DFT results

Within DFT (r2SCAN), a β′-AgZn(1 0 0) slab (outermost layer Ag, subsurface Zn and, on the other side, outermost layer Zn, subsurface Ag) is found to have a mean surface energy of 1.19 J/m² and a mean tensile surface stress averaged over directions of 1.0 N/m.
A randomly substituted solid solution of La2Sb0.75Bi0.25 (space group I4/mmm) was studied in r2SCAN+rVV10, where its mixing energy equals -0.6 meV/atom, its interaction parameter equals -0.010 eV per shared site, its net spin moment equals 0.23 μB/atom, its density equals 7.09 g/cm³ and its volume above Vegard's law equals 0.2 %.
Within r2SCAN with HSE06 band edges, a sulfur vacancy (VS) in platinum monosulfide (space group P4_2/m) (in the growth that favours it most) (remark: further charges may be stable) is found to have a formation energy with Fermi level at valence band top (charge +2) of 3.14 eV, a formation energy with Fermi level at valence band top (charge +1) of 2.85 eV and a formation energy with Fermi level at valence band top (charge 0) of 2.84 eV.
The (111) surface of PtCu3 (space group Pm-3m) (ending in PtCu3 over PtCu3) was studied in DFT (r2SCAN), where its work function equals 4.98 eV.